DFT results

crystal, symmetry, system, method, remark, mean electronic relative permittivity, long-wavelength refractive index (mean over directions)
AlGaSb2, No. 115, -, DFT (PBEsol), doubtful, 16.61, 4.075
GaInS2, No. 187, -, PBE+D3(BJ), doubtful, 6.813, 2.610
AlAs5Ga4, No. 82, -, DFT (PBEsol), doubtful, 13.46, 3.669
N2W, No. 227, "uniaxial ε_[001] = +4.5%, ε⊥ = 0", DFT (PBE), doubtful, 13.75, 3.708